Simulation summary

monoclinic K₃O₈P₂Pu [P2₁/m] by r2SCAN => formation enthalpy -2.7 eV atom⁻¹
tetragonal Ca₄O₁₀Ti₃ [I4/mmm] by r²SCAN shifted to the HSE06 gap => E_onset (direct absorption, α = 1/μm) 4.18 eV, calculated excess of the optical onset over the energy gap 0.79 eV, E_onset (direct absorption, α = 10/μm) 4.45 eV, optical absorption coefficient for vertical transitions at a wavelength of 589 nm 0.00 per μm, photovoltaic efficiency limit of a 0.5 μm film from direct optical transitions 0.0 %
HfCu3Si2 [C2/m] by r2SCAN => formation enthalpy -0.3 eV atom⁻¹
trigonal AcCs₃S₉U₂ [P3̄m1] by r²SCAN shifted to the HSE06 gap + SOC => calculated excess of the optical onset over the energy gap 0.12 eV, E_onset (direct absorption, α = 10/μm) 1.40 eV, optical absorption coefficient for vertical transitions at a wavelength of 589 nm 15 per μm, photovoltaic efficiency limit of a 0.5 μm film from direct optical transitions 28.8 %
Y6PTe5 [C2/m] by r²SCAN+rVV10 => P-site Vzz 0.30 ×10²¹ V/m², EFG asymmetry (P) 0.25
hexagonal NiSb₃Zr₅ [P6₃/mcm] by r2SCAN => Zr 4d orbital occupancy per atom 3.3, Zr 4d-band center vs. EF (occupied states) -2.06 eV, Ni 3d orbital occupancy per atom 8.8, Ni 3d-band center vs. EF (occupied states) -2.06 eV, Sb 5s orbital occupancy per atom 1.5, Sb 5s-band center vs. EF (occupied states) -10.27 eV
Ba2BiIr3O12 [C2/m] by r2SCAN => Fermi-level density of states g(EF) in the presence of SOC 0.38 per eV per atom
orthorhombic Ge₂La₅Pd [Pbam] by r2SCAN => colour parameter L* 76, CIE 1976 a* coordinate 2, CIE b* 2, CIELAB chroma C* 3
monoclinic HfO₆SnSr₂ [P2₁/c] by r2SCAN => me*[010] 0.40 m0, electron mass transverse to that direction 0.42 m0
monoclinic O₄SnZr [C2/c] by r²SCAN shifted to the HSE06 gap => E_onset (direct absorption, α = 1/μm) 5.23 eV, calculated excess of the optical onset over the energy gap 0.15 eV, E_onset (direct absorption, α = 10/μm) 5.67 eV, optical absorption coefficient for vertical transitions at a wavelength of 589 nm 0.00 per μm, photovoltaic efficiency limit of a 0.5 μm film from direct optical transitions 0.0 %
rhombohedral In₃Mg₂S₈Ti [R3̄m] by r2SCAN => magnitude of CQ(In) 37.7 MHz, highest In NQR frequency 6.28 MHz, Ti-site Vzz -7.37 ×10²¹ V/m², EFG asymmetry (Ti) 0.00, magnitude of CQ(Ti) 44.0 MHz, highest Ti NQR frequency 9.43 MHz
orthorhombic C₂H₅Li₂NO₆S [Pna2₁] by r²SCAN+rVV10 => ΔE_hull 57 meV atom⁻¹, atomization energy per atom 4.49 eV atom⁻¹, volumetric mass density 2.03 g/cm³
orthorhombic GeLaNRu₂ [Cmcm] by r2SCAN => reflectance at a wavelength of 450 nm 53 %, reflectance at a wavelength of 550 nm 50 %, reflectance at a wavelength of 633 nm 52 %, reflectance at a wavelength of 650 nm 52 %
orthorhombic BiCuHfS₄ [Imma] by r²SCAN + SOC => spin-splitting energy ΔE (VB) 0.00 meV, spin-splitting parameter α of the valence band 0.00 eV Å, CB spin splitting 0.00 meV, conduction band spin splitting parameter αc 0.00 eV Å
TiAu4Al [Cmmm] by r2SCAN (remark: metallic, and in good metals electrons carry most of the heat) => ratio of bulk modulus to shear modulus 3.51, vl 3.96 km/s, transverse elastic wave velocity vt 1.80 km/s, Debye sound velocity vD 2.03 km/s, Debye temperature 237 K, κ_min 0.65 W/(m·K)
monoclinic Cm₂Ta₂O₇Cl₂ [C2/m] by r2SCAN => calculated band-gap energy 3.2 eV
cubic Al₂Ni₆Tb₃ [Im3̄m] by r2SCAN => electron count per formula unit in the interstitial region 0.03
orthorhombic HfIrSc [Pnma] by r2SCAN => magnitude of CQ(Hf) 536 MHz, highest Hf NQR frequency 108 MHz
monoclinic CuF₅Mg [P2₁/c] by r2SCAN => electron m* at 3° relative to the c axis 3.0 m0, CB effective mass me* at 3° from the a* direction 45 m0
rhombohedral Bi₆O₁₂W [R3̄] by r²SCAN + SOC => spin-splitting energy ΔE (VB) 0.00 meV, spin-splitting parameter α of the valence band 0.00 eV Å, CB spin splitting 0.00 meV, conduction band spin splitting parameter αc 0.00 eV Å
orthorhombic AlSnY₂ [Amm2] by r2SCAN => Y 4d contribution to N(EF) in states per eV per Y atom 0.97, Al 3p contribution to N(EF) in states per eV per Al atom 0.31, Sn 5s contribution to N(EF) in states per eV per Sn atom 0.006, Sn 5p contribution to N(EF) in states per eV per Sn atom 0.16
orthorhombic Co₃Ir₃Ti₂ [Pmmm] by r2SCAN (remark: metallic, and in good metals electrons carry most of the heat) => ratio of bulk modulus to shear modulus 1.73, vl 5.38 km/s, transverse elastic wave velocity vt 3.08 km/s, Debye sound velocity vD 3.42 km/s, Debye temperature 431 K, κ_min 1.1 W/(m·K)
monoclinic N₅OZr₆ [C2/m] by r2SCAN => Im ε_inter at ħω = 3 eV 2.1, Im ε_inter at ħω = 5 eV 2.1
WMoSn [I4/mmm] by r2SCAN => mean imaginary dielectric constant ε₂ due to interband transitions at wavelengths of 800 to 2500 nm 15
rhombohedral NiO₂Rh [R3̄m] by r²SCAN+U => formation enthalpy -0.9 eV atom⁻¹
perovskite cadmium hafnate by HSE06 => calculated band-gap energy 4.1 eV
monoclinic Br₆SeTl₂ [P2₁/c] by r²SCAN+rVV10 => closest Se–Br contact distance 2.58 angstrom, closest Tl–Br contact distance 3.39 angstrom
orthorhombic PRuW [Pnma] by r2SCAN => formation enthalpy -0.4 eV atom⁻¹
orthorhombic In₅Mg₆Sn [Cmmm] by r2SCAN => V/N 23 Å³/atom
tetragonal Eu₅HSn₃ [I4/mcm] by r2SCAN => mean Bader basin volume V_Bader of Eu 23.7 Å³, mean Bader basin volume V_Bader of Sn 46.0 Å³, mean Bader basin volume V_Bader of H 12.2 Å³
orthorhombic Ge₂Hf₂Ni₄Si₂Zr [Immm] by r2SCAN => V/N 14 Å³/atom
orthorhombic Co₆Ga₆Y [Immm] by r2SCAN => formation enthalpy -0.3 eV atom⁻¹